formula; space group; system; method; result
monoclinic Cd6Te5Se; Cm; +1.5% (010) biaxial strain; r2SCAN; lowest Γ-point phonon frequency excluding acoustic modes (imaginary reported as negative) 27.31 cm^-1
MgBeGe2P4; I-4; -3.6% biaxial strain in the (001) plane; LDA; theoretical smallest direct gap 1.212 eV
monoclinic Rb2AuInBr4; P2/m; -; LDA; direction-averaged hole mass mh (harmonic mean) 1.078 m_e
rhombohedral ZnHfAs2; R-3m; -; BEEF-vdW; E_f -0.35 eV per atom